Computed values

La<sub>3</sub>Co<sub>4</sub>Si<sub>2</sub>B<sub>2</sub>Br (Amm2) by PBEsol → formation energy from the elements -0.75 eV/atom
Mg<sub>3</sub>NiGa<sub>3</sub> intermetallic (C2/m) by r²SCAN → formation energy from the elements -0.23 eV/atom
La<sub>3</sub>Bi<sub>5</sub>Sc<sub>7</sub>IrO<sub>24</sub> (P1) by r²SCAN → rigidity modulus 73 GPa, E-modulus 190 GPa
Zn<sub>8</sub>Ga<sub>4</sub>NbSb<sub>3</sub>N<sub>16</sub> (1-11) (P1) by r²SCAN (remark: may be polar) → surface energy σ 1.39 J m-2
Mo<sub>4</sub>Tc<sub>4</sub>Ge<sub>8</sub>Si<sub>8</sub>H (P1), spin-restricted by r²SCAN → atomic volume 14.2 Å³ per atom
sphalerite-type CdSe by HSE06+D3 → calculated smallest direct band-gap energy E<sub>g</sub>,dir 1.58 eV, calculated band gap with SOC 1.45 eV, calculated density 5.73 g/cm3, energy relative to competing phases -348 meV atom⁻¹; vs measured: band gap 1.7 eV (zincblende, 300 K), band gap 1.67 eV (zincblende), density 5.66 g/cm³ (zinc blende)
ruthenium boride RuB<sub>2</sub> (R-3m) by r²SCAN → calculated density 7.65 g/cm3, energy relative to competing phases 37 meV atom⁻¹, cohesive energy 6.50 eV/atom, N(E<sub>F</sub>) 0.42 per eV per atom; vs measured: RuB2 (Pmmn): density 7.567 g/cm³ (X-ray)
CrFeCo<sub>3</sub>RhSi<sub>2</sub> (Pmm2) by r²SCAN → atomic volume 11.6 Å³ per atom
hafnium tantalum silicide HfTa<sub>3</sub>Si<sub>2</sub> (Fmm2) by r²SCAN → atomic volume 16.5 Å³ per atom
WSb<sub>2</sub>O<sub>8</sub> (Cmcm) by HSE06 → calculated smallest direct band-gap energy E<sub>g</sub>,dir 2.62 eV, calculated band gap with SOC 2.38 eV
Si<sub>2</sub>AsH<sub>4</sub> (R-3) by r²SCAN → rigidity modulus 3 GPa, E-modulus 7 GPa
cesium lanthanum indium selenide CsLa<sub>3</sub>In<sub>2</sub>Se<sub>6</sub> (P-1) by r²SCAN → formation energy from the elements -1.74 eV/atom